Simulation summary

Crystal  Case  Method  Remark  Quadrupole coupling C_Q of ⁶⁷Zn [MHz]  Field-gradient asymmetry η
amorphous 5:1:6 indium-gallium-zinc oxide  Zn atom (bonded to 4 O; 2.53 Å from the defect) at interstitial H (charge +1; as a hydroxyl; nearest metals In at 2.4 Å, Zn at 2.5 Å, In at 2.6 Å, In at 2.7 Å and In at 3.0 Å)  DFT-r2SCAN  such values missed their lab check; a learned potential made the glass  16.2  0.55
amorphous 2:1:3 indium-gallium-zinc oxide  Zn atom (neighbours O at 1.98, 1.99 and 2.00 Å; H at 1.61 Å; nearest metal Zn at 2.71 Å; 1.61 Å from the defect) at interstitial H (charge -1; as H on metal; nearest metals Zn at 1.6 Å, In at 1.9 Å, In at 3.1 Å, In at 3.3 Å and Zn at 3.5 Å)  HSE06 on r2SCAN geometries  such values missed their lab check; a learned potential made the glass; usually not the lowest form at this charge  -12.4  0.63